Calculated properties

optB86b-vdW gives Br4Zr [P2/c] (+3% (001) biaxial strain, out-of-plane dimension fixed) (remark: doubtful) an electron effective mass of 2.90 m_e.